Calculations on the reaction N-H* + SiMe2(NMe2)2 → N-SiMe2(NMe2)* + HNMe2 (SiMe2(NMe2)2 = bis(dimethylamino)dimethylsilane) on AlN(0001) with 75% of the surface Al atoms bearing NH$_{2}$ and 25% bearing NH$_{3}$ (10 Pa gas pressure, 1.00 nm² cell) with transition-state theory on optB88-vdW//r²SCAN+rVV10 (remark: not checked against measurements; includes a surface proton's move; the polar slab has an unscreened field) yield an Arrhenius-form activation energy for release of the gaseous product from the surface at 250 °C of 0.50 eV and a log10 of the desorption rate constant of the gaseous product in s⁻¹ at 250 °C of 11.0. Calculations on the reaction C4H4N* + H2O → pyrrole + OH* at a full inhibitor layer of pyrrole (bound by pyrrole + OH* → C4H4N* + H2O; 3.3 per nm²) on a-HfO$_{2}$ with a surface OH coverage of 6.7 per nm² (10 Pa gas pressure, 1.19 nm² cell) with transition-state theory on r²SCAN+rVV10 (remark: this method missed its lab check on layers' densities and losses; one patch of a glass that a learned potential made) yield an Arrhenius-form activation energy for release of the gaseous product from the surface at 250 °C of 0.83 eV, a log10 of the pre-exponential factor for product desorption in s⁻¹ at 250 °C of 16.6 and a log10 of the desorption rate constant of the gaseous product in s⁻¹ at 250 °C of 8.7. With transition-state theory on rev-vdW-DF2//r²SCAN+rVV10, we obtain for the reaction Ru(dmbd)(CO)3 → Ru(dmbd)(CO)2* + CO (Ru(dmbd)(CO)3 = tricarbonyl(2,3-dimethylbutadiene)ruthenium) on a-Ta$_{2}$O$_{5}$ with a surface OH coverage of 4.7 per nm² (10 Pa gas pressure, 1.27 nm² cell) (remark: not checked against measurements; one patch of a glass that a learned potential made; other bonds change too; the slab has a lower form) an Arrhenius-form activation energy for release of the gaseous product from the surface at 250 °C of 0.13 eV and a log10 of the desorption rate constant of the gaseous product in s⁻¹ at 250 °C of 12.9. Calculations on the reaction O-H* + Hf(NMe2)4 → O-Hf(NMe2)3* + HNMe2 (Hf(NMe2)4 = tetrakis(dimethylamido)hafnium) at a full inhibitor layer of trimethoxy(phenyl)silane (bound by SiPh(OMe)3 + H* → SiC8H11O2* + CH4O; 2.1 per nm²), less one molecule per cell, on a-SiO$_{2}$ with a surface OH coverage of 4.1 per nm² (10 Pa gas pressure, 1.45 nm² cell) with transition-state theory on r²SCAN+rVV10 (remark: not checked against measurements; one patch of a glass that a learned potential made; the reference layer relaxed to a lower form; the slab has a lower form; with estimated vibrations) yield an Arrhenius-form activation energy for release of the gaseous product from the surface at 250 °C of 0.66 eV, a log10 of the pre-exponential factor for product desorption in s⁻¹ at 250 °C of 16.0 and a log10 of the desorption rate constant of the gaseous product in s⁻¹ at 250 °C of 9.6. Calculations on the reaction O-H* + HfI4 → O-HfI3* + HI on amorphous Al2O3 with 7.2 OH per nm² (1.11 nm² cell, gas at 10 Pa) with transition-state theory on r²SCAN+rVV10 (remark: not checked against measurements; one patch of a glass that a learned potential made; other bonds change too; the slab has a lower form) yield an Arrhenius-form activation energy for release of the gaseous product from the surface at 250 °C of 0.40 eV, a log10 of the pre-exponential factor for product desorption in s⁻¹ at 250 °C of 15.1 and a log10 of the desorption rate constant of the gaseous product in s⁻¹ at 250 °C of 11.2. With transition-state theory on rev-vdW-DF2//r²SCAN+rVV10, we obtain for the reaction C2H2N3* + H* → triazole at a full inhibitor layer of 1,2,4-triazole (bound by triazole + NH2* → C2H2N3* + NH3; 3.4 per nm²) on amorphous Si$_{3}$N$_{4}$ surface with 4.3 NH$_{2}$ nm⁻² and 4.3 NH nm⁻² (lateral cell area: 1.16 nm²) (remark: r2SCAN+rVV10 missed its lab check on layers' densities and losses; its edge-sharing tetrahedra may be unusually reactive; one patch of a glass that a learned potential made; the slab has a lower form) an Arrhenius-form activation energy for release of the gaseous product from the surface at 250 °C of 1.76 eV and a log10 of the desorption rate constant of the gaseous product in s⁻¹ at 250 °C of 1.0. Calculations on the reaction Ru(tmm)(CO)3 → C7H5O3Ru* + H* (by C-H scission, and then H2O leaves to the gas, taking the surface's OH with it; Ru(tmm)(CO)3 = tricarbonyl(trimethylenemethane)ruthenium) on wurtzite CoO(0001) with 5.7 bridging OH per nm² (a model of native cobalt oxide) (10 Pa gas pressure, 1.40 nm² cell) with transition-state theory on HSE06-D3(BJ)//r²SCAN+rVV10 (remark: not checked against measurements; with estimated vibrations) yield an Arrhenius-form activation energy for release of the gaseous product from the surface at 250 °C of 1.34 eV and a log10 of the desorption rate constant of the gaseous product in s⁻¹ at 250 °C of 3.9. Calculations on the reaction C6H6N* + H* → aniline at a full inhibitor layer of aniline (bound by aniline + OH* → C6H6N* + H2O; 4.2 per nm²) on Cu$_{2}$O(100) with 5.6 bridging OH/nm² (model of native copper oxide) (lateral cell area: 1.43 nm²) with transition-state theory on r²SCAN+rVV10 (remark: this method missed its lab check on layers' densities and losses) yield an Arrhenius-form activation energy for release of the gaseous product from the surface at 250 °C of 1.74 eV, a log10 of the pre-exponential factor for product desorption in s⁻¹ at 250 °C of 18.5 and a log10 of the desorption rate constant of the gaseous product in s⁻¹ at 250 °C of 1.7. With transition-state theory on r²SCAN+rVV10, we obtain for the reaction [C4H10N]* + MoCl5 → Cl* + [C4H10N]MoCl4 at a full inhibitor layer of butylamine (bound by BuNH2 → C4H10N* + ½ H2; 6.1 per nm²) on bare W(110) (1.48 nm² cell, gas at 10 Pa) (remark: not checked against measurements; each molecule is taken to wait as the bound ion; other bonds change too; with estimated vibrations) an Arrhenius-form activation energy for release of the gaseous product from the surface at 400 °C of 1.12 eV, a log10 of the pre-exponential factor for product desorption in s⁻¹ at 400 °C of 20.4 and a log10 of the desorption rate constant of the gaseous product in s⁻¹ at 400 °C of 12.1. With transition-state theory on rev-vdW-DF2//r²SCAN+rVV10, we obtain for the reaction C4H9O2* + H2O → C4H10O2 + OH* at a full inhibitor layer of butanal (bound by butanal + H* → C4H9O*; 3.0 per nm²) on hydroxylated m-ZrO$_{2}$($\bar{1}$11) with 4.5 bridging OH/nm² (10 Pa gas pressure, 1.33 nm² cell) (remark: r2SCAN+rVV10 missed its lab check on layers' densities and losses) an Arrhenius-form activation energy for release of the gaseous product from the surface at 250 °C of 1.27 eV and a log10 of the desorption rate constant of the gaseous product in s⁻¹ at 250 °C of 6.6. With transition-state theory on r²SCAN+rVV10, we obtain for the reaction O-H* + Ru(dmpd)2 → O-Ru(dmpd)* + Hdmpd (Ru(dmpd)2 = bis(2,4-dimethylpentadienyl)ruthenium) on a-TiO$_{2}$ with a surface OH coverage of 4.1 per nm² (10 Pa gas pressure, 1.46 nm² cell) (remark: not checked against measurements; one patch of a glass that a learned potential made) an Arrhenius-form activation energy for release of the gaseous product from the surface at 250 °C of 1.89 eV, a log10 of the pre-exponential factor for product desorption in s⁻¹ at 250 °C of 21.1 and a log10 of the desorption rate constant of the gaseous product in s⁻¹ at 250 °C of 2.9. With transition-state theory on rev-vdW-DF2//r²SCAN+rVV10, we obtain for the reaction [C4H9S]* + ZrCl4 → Cl* + [C4H9S]ZrCl3 at a full inhibitor layer of butanethiol (bound by BuSH → C4H9S* + ½ H2; 5.6 per nm²) on clean (100) surface of TiN (10 Pa gas pressure, 1.78 nm² cell) (remark: not checked against measurements; in the adsorbed product the ligand only bridges to the surface; other bonds change too; the reference layer relaxed to a lower form; with estimated vibrations) an Arrhenius-form activation energy for release of the gaseous product from the surface at 250 °C of 0.73 eV and a log10 of the desorption rate constant of the gaseous product in s⁻¹ at 250 °C of 12.8. With transition-state theory on rev-vdW-DF2//r²SCAN+rVV10, we obtain for the reaction C6H9* + H2O → hexyne + OH* at a full inhibitor layer of 3-hexyne (bound by hexyne → C6H9* + ½ H2; 3.2 per nm²) on Ru(0001) (clean surface) (10 Pa gas pressure, 1.57 nm² cell) (remark: r2SCAN+rVV10 missed its lab check on layers' densities and losses) an Arrhenius-form activation energy for release of the gaseous product from the surface at 250 °C of 2.38 eV and a log10 of the desorption rate constant of the gaseous product in s⁻¹ at 250 °C of -3.0. With transition-state theory on r²SCAN+rVV10, we obtain for the reaction [O]* + Mo(CO)6 → [O]Mo(CO)5* + CO at a full inhibitor layer of CF3COOH (bound by CF3COOH → C2OF3* + O* + ½ H2; 3.9 per nm²), less one molecule per cell, on bare Mo(110) (1.54 nm² cell, gas at 10 Pa) (remark: not checked against measurements; with estimated vibrations) an Arrhenius-form activation energy for release of the gaseous product from the surface at 250 °C of 0.75 eV, a log10 of the pre-exponential factor for product desorption in s⁻¹ at 250 °C of 19.0 and a log10 of the desorption rate constant of the gaseous product in s⁻¹ at 250 °C of 11.8. Calculations on the reaction Ru(tmm)(CO)3 → Ru(tmm)(CO)2* + CO (Ru(tmm)(CO)3 = tricarbonyl(trimethylenemethane)ruthenium) at a full inhibitor layer of (dimethylamino)trimethylsilane (bound by SiMe3(NMe2) + H* → SiC3H9* + C2H7N; 2.7 per nm²), less one molecule per cell, on amorphous WO$_{3}$ slab with a surface OH density of 4.1 per nm², modeling the native oxide on tungsten (10 Pa gas pressure, 1.46 nm² cell) with transition-state theory on optB88-vdW//r²SCAN+rVV10 (remark: not checked against measurements; one patch of a glass that a learned potential made; with estimated vibrations) yield an Arrhenius-form activation energy for release of the gaseous product from the surface at 250 °C of 0.23 eV and a log10 of the desorption rate constant of the gaseous product in s⁻¹ at 250 °C of 11.9.